formula  space group  case  theory  remark  result
zincblende aluminum phosphide  F-43m  W_i  r2SCAN with HSE06 band edges  a lower state may be missing  ZPL energy for hole capture by the 0 charge state 1.35 eV; Franck–Condon shift for hole capture at charge 0 0.21 eV; mean phonon energy Eph for capture of a hole by the 0 charge state 42 meV; lower limit of the Huang-Rhys parameter for hole capture at q = 0 4.9; classical hole capture barrier (q = 0) 1.59 eV; emission FWHM at 300 K for hole capture in charge state 0 0.27 eV
bare CoSi2(111), ending in a Si-Co-Si trilayer  -  C atom (bonded to 2 H, O and C) of intact adsorbed EtOH, coverage 0.91 per nm²  r2SCAN+rVV10  -  C–H bond length 1.09 Å; C–O bond length 1.48 Å; d(C–C) 1.50 Å; height above the topmost non-hydrogen atom of the adsorbate-free surface 2.7 Å
amorphous oxide with a metal composition of In:Ga:Zn = 1:1:2  -  Zn atom (with a share of the trapped electrons; neighbours O at 1.93, 2.01 and 2.04 Å; nearest metal Zn at 2.47 Å; 2.51 Å from the defect) at interstitial H (charge -1; as a hydroxyl; nearest metals Ga at 2.3 Å, Zn at 2.4 Å, Zn at 2.5 Å, Ga at 2.6 Å and In at 2.8 Å)  r2SCAN  not checked against measurements; a learned potential made the glass; metals trap two of the electrons, and in HSE06 such forms are almost never as stable as charge +1; includes a lasting rearrangement of the glass; without the cell's charged background, about 0.2 eV higher per unit of positive charge; with the core hole its sign may differ  Zn 1s binding energy shift in the initial-state approximation, relative to the Zn mean in the pristine film 0.88 eV; initial-state Zn 1s core-level binding energy shift relative to the same atom in the defect-free structure 0.81 eV
a-In-Ga-O (cation ratio In:Ga = 1:5)  -  O atom (bonded to 1 In and 3 Ga; to 1 In and 2 Ga without the defect; 3.02 Å from the defect) at an O vacancy (charge 0; the missing O was bonded to 3 Ga; nearest metals Ga at 1.5 Å, Ga at 1.8 Å, Ga at 2.1 Å, Ga at 3.2 Å and Ga at 3.5 Å)  LAK on r2SCAN geometries  such values missed their lab check; a learned potential made the glass  oxygen-17 quadrupolar coupling C_Q -3.90 MHz
gaseous GeH2(PMe3)  -  name: dihydrido(trimethylphosphine)germanium  r2SCAN-D4//ωB97X-D3(BJ)  not checked against measurements; the ion is at best metastable; a dipole-bound anion wouldn't show in this basis  AEA (anion consists of loosely bound fragments) -0.14 eV
niobium trialuminide (NbAl3)  I4/mmm  (2 1 1) surface, outer planes as cut: Al/Nb/Al/Al at depths of 0.0/0.4/0.8/1.3 Å, axes: 3.8 × 3.8 × 8.6 Å  rev-vdW-DF2  not checked against measurements  surface formation energy (at mid-range chemical potentials) 2.29 J m⁻²; surface formation energy (Al-poor limit) 2.24 J m⁻²; surface formation energy (Al-rich limit) 2.35 J m⁻²
the aqueous oxidation of the Ge-H bond of GeH(GeH3)F-H (a cluster model of germanium) by H2O2  -  3 further explicit waters, etchant at 1 mol/L, multistep oxidation  ωB97M-V/SMD//B3LYP-D4  this method missed its lab check; probably too high, as this functional overestimates saddles with a long O-O bond; ωB97M-V's barriers for Ge and SiGe are far above those from measured etch rates  in vacuo electronic energy contribution to the free energy of activation at 25 °C 78.7 kJ mol⁻¹; implicit-solvent correction to the activation free energy at 25 °C 12.5 kJ mol⁻¹; ΔZPE term of the free-energy barrier ΔG‡ at 25 °C 0.1 kJ mol⁻¹; finite-temperature enthalpy correction to the Gibbs free energy barrier (without ZPVE) at 25 °C 0.2 kJ mol⁻¹; entropic contribution (−TΔS‡) to the Gibbs free energy of activation at 25 °C 52.6 kJ mol⁻¹
nickel monoaluminide (NiAl)  Pm-3m  large two-dimensional adatom island on the (110) face, unreconstructed, Wulff shape at 0 K from the step along [1-10], the step along [1-11] and the step along [001]  PBEsol  the same calculation in r2SCAN+rVV10 missed its lab check  maximum-to-minimum width ratio of the island 1.40; fraction of the island perimeter made up of steps along [1-10] 38 %; fraction of the island perimeter made up of steps along [1-11] 14 %; fraction of the island perimeter made up of steps along [001] 48 %
the gas-phase dissociative ionization e⁻ + Sn(SH) → Sn⁺ + SH + 2 e⁻  -  -  CCSD(T)//ωB97X-D3(BJ)  not checked against measurements  thermochemical reaction threshold ΔE(0 K) 10.07 eV
amorphous SiO2 surface bearing 4.1 OH groups per nm²  -  reaction O-H* + Mo(PhEt)2 → O-Mo(PhEt)(PhEt·H)* (Mo(PhEt)2 = bis(ethylbenzene)molybdenum) at a full inhibitor layer of butylphosphonic acid (bound by BuPO3H2 + OH* → PC4H10O3* + H2O; 3.4 per nm²), less one molecule per cell,, 1.45 nm² cell  rev-vdW-DF2//r2SCAN+rVV10  not checked against measurements; a spectator ligand has slipped on or left its metal; an unconfirmed saddle; one patch of a glass that a learned potential made; the slab has a lower form  transition-state energy referenced to the reactants at infinite separation 2.19 eV; Ea from the adsorbed state 2.91 eV; ΔETS = ETS(with inhibitor) − ETS(without inhibitor), best site on each surface 2.24 eV
ordered Hf0.5Zr0.5O2  Pc  nearest-neighbor Vac_Hf–Vac_O pair, polar orthorhombic phase, Hf and Zr in alternate (001) planes, charge -1, spin 1/2, on the O site with 2 Hf and 1 Zr at a mean 2.11 Å, about C1 symmetry, nucleus: Zr with 7 O at 2.10 to 2.25 Å, 2.1 Å from the atom with the most spin  r2SCAN on HSE06 geometries  this charge is never the stable one; the isotropic part is numerically unsure by about 3 MHz; the isotropic part lacks core polarization; in a test radical the isotropic part was over 25% off the all-electron value  ⁹¹Zr isotropic hyperfine coupling constant 9.26 MHz
C  Fd-3m  La on C's site  r2SCAN with HSE06 band edges  not converged with the cell's size; less sure for a partly filled d or f shell; a charge may not be stable; an unsure finite-size correction; the host's gap may be too narrow; this method missed its lab check  transition level ε(2+/1+) measured from the VBM 0.19 eV; transition level ε(2+/1+) measured down from the CBM 5.11 eV